Simulation summary

Compound	Symmetry	Case	Functional	Separation of the germanium–tin neighbours most extended by the load at 0% applied tensile strain [Å]	Separation of the germanium–tin neighbours most extended by the load at 1% applied tensile strain [Å]	Separation of the germanium–tin neighbours most extended by the load at 2.5% applied tensile strain [Å]	Separation of the germanium–tin neighbours most extended by the load at 5% applied tensile strain [Å]	Separation of the germanium–tin neighbours most extended by the load at 7.5% applied tensile strain [Å]	Separation of the germanium–tin neighbours most extended by the load at 10% applied tensile strain [Å]
Ge	Fd-3m	ordered alloy with Sn on 1 of 2 Ge sites, neutral GeSn cell of symmetry F-43m, in tension along [111], other stresses relaxed	r2SCAN	2.656	2.671	2.694	2.738	2.786	2.837